Crystal	Space group	Method	Result
Na3Zn2O4	Pnnm	DFT (r2SCAN)	avg. Bader charge (Na) 0.86 e; avg. Bader charge (Zn) 1.24 e; avg. Bader charge (O) -1.27 e
Sr3Cu2Au4 intermetallic	No. 12	DFT (r2SCAN)	real part of the dielectric function at 633 nm -4.4; dielectric loss factor ε″ at 633 nm wavelength 11
Ca3GaN3 (calcium gallium nitride)	No. 63	DFT (r2SCAN)	electron effective mass for density of states calculations 0.27 m₀; effective DOS N_c (T = 300 K) 3.6e+18 cm⁻³; E_CB2 − E_CB1 1.04 eV; m_h* 0.75 m₀; valence-band density-of-states effective mass 1.5 m₀; effective valence band density of states (300 K) 4.6e+19 cm⁻³
CsRbBr2	P4/mmm	r2SCAN+rVV10	energy separation between the two highest valence bands 0.00 eV
TaMnRuPt	Pmmm	DFT (r2SCAN)	total DOS at the Fermi energy calculated with SOC 0.51 per eV per atom; cohesive energy per atom with spin-orbit coupling (SOC) 6.01 eV atom⁻¹
V3FeRu2 intermetallic	No. 123	DFT (r2SCAN)	ε_2^inter(3 eV) 31; ε_2^inter(5 eV) 12
CsTlVCl6 (cesium thallium vanadium chloride)	No. 5	r2SCAN+U+rVV10	E_f -1.44 eV atom⁻¹
Hf12Al3Sn intermetallic	No. 123	DFT (r2SCAN)	average volume per atom 20.5 Å3/atom
Sc4Ti3O12	P1	hybrid DFT (HSE06)	calculated band-gap energy 4.56 eV
LiAgV2O4F4	No. 13	DFT (r2SCAN)	46 component of the elastic stiffness tensor in Voigt notation -0.5 GPa
Zr2Fe3Ge (zirconium iron germanide)	No. 194	DFT (r2SCAN)	average QTAIM atomic volume of Zr 14.4 Å^3; average QTAIM atomic volume of Fe 14.5 Å^3; average QTAIM atomic volume of Ge 18.1 Å^3
TiMnCoGa intermetallic	No. 216	DFT (r2SCAN)	minimum Mn–Ga interatomic distance 2.60 Å; minimum Ti–Co interatomic distance 2.60 Å; minimum Ti–Mn interatomic distance 2.60 Å